Calculated properties

Pt6CaB2 (space group P6/mmm, no. 191)
functional: PBEsol
formation enthalpy: -0.56 eV per atom

Sn3GaSc2(001) (space group I4_1/amd, no. 141), 7.5 Å slab
functional: MACE-MPA-0 (machine-learned potential)
surface formation energy: 0.86 J/m^2

NiZr4Si4 (space group C2/m, no. 12), neutral Zr-site vacancy (next to 3 Ni, 6 Si and 5 Zr), 27-atom supercell, referenced to the pure elements
functional: r2SCAN
energy of formation: 4.04 eV

AlGaRu4Sc2 (space group P4/mmm, no. 123), neutral Ru-on-Sc antisite defect (site 1 of 2), 32-atom supercell, referenced to the pure elements
functional: HSE06
remark: doubtful: it includes the strain energy of another functional's geometry
energy of formation: 1.74 eV

CrRbSe2(11-20) (space group R3m, no. 160), 3.8 Å slab
functional: r²SCAN+SOC
maximum local spin moment: 3.237 μB
max. abs. orbital moment on a single atom: 0.005 μB

Ca2Bi2Se5 (space group P-3m1)
functional: HSE06+D3(BJ)
calculated largest spacing between adjacent energy levels near the Fermi level: 1.287 eV
calculated E_gap (HOMO-LUMO): 1.287 eV

Mo2WTa3, (100) thin film, ~9 Å thick, indexed on the ordered crystal's axes, outermost Mo replaced by Ru
functional: PBEsol
mean nearest-neighbor separation: 2.681 Å
separation of the outermost nuclei along the surface normal: 6.933 Å
nearest-neighbour separation between a substitutional atom and the host film: 2.595 Å

half-Heusler ScNiBi (space group F-43m), Te substituting for Bi, 1 in 8
functional: r2SCAN
cell parameter a: 6.194 Å
average distance from the dopant site to its 4 nearest neighbors: 2.625 Å
per-atom volume change ΔV/V0: -0.749 %

ordered PtTe0.125Se0.875 (space group R3m, no. 160)
functional: r²SCAN+D3(BJ)
near-Fermi-level density of states (DOS, window half-width ≈ 0.4 eV): 0.472 states/eV per atom
enthalpy of mixing ΔH_mix from the R-3m end members PtTe and PtSe: -0.494 meV atom⁻¹

PdRhLaSbAs, (100) thin film, ~9 Å thick, indexed on the ordered crystal's axes, outermost Rh replaced by Cu
functional: HSE06
work function φ: 4.12 eV

Ti8FeCo3In4 (space group P1)
functional: HSE06
calculated electronic band gap: 0.00 eV

Sc4TiN4 (space group I4/m)
functional: PBEsol+DMFT
largest screened d-shell local moment in the paramagnetic phase: 0.158 μB
max. instantaneous d moment: 1.443 μB
quasi-particle mass in units of the bare band mass: 1.103

Zn2Rh2Mg(100) (space group P4/mbm, no. 127), 10.3 Å slab
functional: LDA
work function φ: 4.66 eV

Ni2Pd(0001) (space group P-3m1, no. 164), 12.4 Å slab
functional: r2SCAN
surface formation energy: 1.21 J/m^2

SnAg2Te3(110) (space group Cmc2_1, no. 36), 20.2 Å slab
functional: HSE06
calculated lowest direct band-gap energy E_dir: 1.012 eV

In2Pd2Sc(0001) (space group P-3m1, no. 164), 5.5 Å slab
functional: PET-OMAD-S (machine-learned potential)
surface formation energy: 0.97 J/m^2

La2BiO2 (space group I4/mmm), Sr substituting for Bi, 1 in 5
functional: SG4
remark: doubtful: it includes the strain energy of another functional's geometry
energy of substitution: 1.51 eV

Ga4KRb3H4 (space group Pm, no. 6)
functional: r2SCAN
mass per unit volume: 3.403 g/cc
cell parameter a: 7.652 Å
unit-cell parameter b: 4.792 Å
unit-cell edge length c: 8.236 Å
β (conventional cell): 110.8 deg
average distance between K and its 4 nearest neighbours: 2.852 Å

Fe2BaSi2(101) (space group I4/mmm, no. 139), 15.2 Å slab
functional: PBEsol
magnetization M: 0.34 μB per atom

Co2CdF6(10-11) (space group P-31m, no. 162), 13.2 Å slab
functional: r2SCAN
surface formation energy: 0.57 J/m^2

GaIn4P4As (space group I-4m2, no. 119), Se replacing P (next to 4 In), 1 out of 12
functional: r2SCAN
cell parameter a: 4.167 Å
unit-cell edge length c: 29.49 Å
average distance from the dopant site to its 4 nearest neighbors: 2.722 Å
per-atom volume change ΔV/V0: 1.939 %

In4SnMgS8 (space group R3m, no. 160), Hg replacing In (6-fold site), 1 out of 8
functional: r2SCAN
near-Fermi-level density of states (DOS, window half-width ≈ 0.4 eV): 0.142 states/eV per atom

NiAs-type BaO (space group P63/mmc), Br substituting for O, 6.25% Br
functional: LDA
remark: doubtful
net magnetic moment of the simulation cell (spin only): 0.001 μB
maximum local spin moment: 0.000 μB

B1 uranium antimonide(001), 9.1 Å slab
functional: PET-OMat-S (machine-learned potential)
surface formation energy: 0.67 J/m^2

InAl3P3As (space group Pmm2), neutral P-on-In antisite, 32-atom cell
functional: GW (G0W0@r²SCAN)
calculated largest spacing between adjacent energy levels near the Fermi level: 0.721 eV

Sn2Al3RuY3 (space group P-62m, no. 189)
functional: HSE06
near-Fermi-level density of states (DOS, window half-width ≈ 0.2 eV): 0.201 states/eV per atom

Ga2BAs3 (space group I-4m2), (100) surface, 3.8 Å film
functional: LDA
remark: doubtful: it includes the strain energy of another functional's geometry
surface formation energy: 0.70 J/m^2

Al3N2As (space group P3m1), neutral Al vacancy (site 6 of 6), 36-atom cell
functional: r2SCAN
near-Fermi-level density of states (DOS, window half-width ≈ 0.4 eV): 0.104 states/eV per atom

CaWO4 (calcium tungstate) (space group P2/c, no. 13), (010) slab, 17.3 Å slab
functional: rev-vdW-DF2
conduction band minimum below the vacuum level: 3.45 eV

Sn2S2SeTe (space group Pm)
functional: HSE12
calculated lowest direct band-gap energy E_dir: 0.780 eV

MoWSnS6 (space group Cm, no. 8)
functional: SOGGA
remark: doubtful: it includes the strain energy of another functional's geometry
formation enthalpy: -0.57 eV per atom

H4FeO2Br2 (space group C2/m, no. 12)
functional: PBEsol+U
maximum local spin moment: 3.725 μB